DFT results

We ran r2SCAN on a Ga atom (with a share of the trapped electrons; neighbours O at 1.94, 2.00, 2.01 and 2.20 Å; nearest metal Ga at 2.54 Å; 3.38 Å from the defect) at interstitial H (charge -1; as a hydroxyl; nearest metals Ga at 2.4 Å, Ga at 2.5 Å, Ga at 2.5 Å, Ga at 2.7 Å and Ga at 2.8 Å) in amorphous InGaO_x (In/Ga = 1/5) (remark: such values missed their lab check; a learned potential made the glass; metals trap two of the electrons, and in HSE06 such forms are almost never as stable as charge +1) and found that its ⁷¹Ga quadrupolar coupling constant C_Q is -13.6 MHz and its electric-field-gradient (EFG) asymmetry η is 0.14. We ran r2SCAN on a Ga atom (bonded to 4 O at 1.84 to 1.89 Å) in amorphous GaZnO_x (Ga/Zn = 2/1) (melt-quench model no. 6, without defects) (remark: such values missed their lab check; a learned potential made the glass) and found that its ⁷¹Ga quadrupolar coupling constant C_Q is -14.8 MHz and its electric-field-gradient (EFG) asymmetry η is 0.68. When a Ga atom (bonded to 4 O at 1.85 to 1.93 Å) in amorphous Ga-Zn oxide (Ga:Zn = 5:1) (defect-free, quenched sample 3) is calculated with r2SCAN (remark: such values missed their lab check; a learned potential made the glass), the ⁷¹Ga quadrupolar coupling constant C_Q is 25.8 MHz and the electric-field-gradient (EFG) asymmetry η is 0.43.